Simulation summary

LDA gives Cu5Zn4In [P4/mmm] (-1.6% [110] uniaxial strain) a density of states within about 0.2 eV of the Fermi level of 0.221 states/eV per atom.
TM gives iridium disulphide [P42/mnm] a density of states within about 0.2 eV of the Fermi level of 0.886 states/eV per atom.